Simulation summary

Formula & Theory & Remark & Density [g/cm³] & Young's modulus [GPa] & Mean coordination of the cations & Mean bond length [Å] & Formation energy [eV/atom] \\
\hline
amorphous Hf92Sr8 oxide & r2SCAN+rVV10 & a learned potential made the glass & 8.962 & 140.699 & 6.405 & 2.150 & -3.711 \\